The (001) surface plane of monoclinic Hg2P3Cl in C2/c, No. 15 (slab thickness = 15.0 Å) was studied in PBEsol, where its mean nearest-neighbor separation equals 2.382 Å, its separation of the film's two opposite outermost atomic planes equals 14.68 Å and its minimum interatomic distance equals 2.116 Å.

The (110) surface plane of tetragonal CuNiRu in I4mm, No. 107 (slab thickness = 5.5 Å) was studied in PBE, where its mean nearest-neighbor separation equals 2.500 Å, its separation of the film's two opposite outermost atomic planes equals 3.608 Å and its minimum interatomic distance equals 2.475 Å.

The (010) surface plane of monoclinic HZO in P21/m, No. 11 (slab thickness = 3.6 Å) was studied in PBEsol, where its mean nearest-neighbor separation equals 1.982 Å, its separation of the film's two opposite outermost atomic planes equals 1.919 Å and its minimum interatomic distance equals 1.979 Å.

A 2D form of rhombohedral GaTlSeTe in R3m, No. 160 (layer count 1) was studied in r2SCAN+D3(BJ), where its mean nearest-neighbor separation equals 2.657 Å, its distance between the outermost atomic planes equals 5.214 Å and its unit-cell parameter a equals 4.085 Å.

Within r2SCAN, the (001) surface plane of orthorhombic GaAu in Pnma, No. 62 (slab thickness = 12.6 Å) is found to have a mean nearest-neighbor separation of 2.609 Å, a separation of the film's two opposite outermost atomic planes of 11.56 Å and a minimum interatomic distance of 2.572 Å.

The (0001) surface of Sn3Bi2 in P-3m1 (21.0 Å film) was studied in PBE, where its mean nearest-neighbor separation equals 3.140 Å, its separation of the film's two opposite outermost atomic planes equals 16.83 Å and its minimum interatomic distance equals 3.083 Å.

A (10-10)-oriented film of tantalum hemicarbide (thickness ≈ 8 Å, V substituted for the outermost Ta) was studied in PBE, where its mean nearest-neighbor separation equals 2.115 Å, its distance between the outermost atomic planes equals 6.395 Å and its substituent–host nearest-neighbor distance in the film equals 2.017 Å.

The (11-20) surface of CaCd2As2 in P-3m1 (4.5 Å film) was studied in PBE, where its mean nearest-neighbor separation equals 2.744 Å, its separation of the film's two opposite outermost atomic planes equals 2.550 Å and its minimum interatomic distance equals 2.691 Å.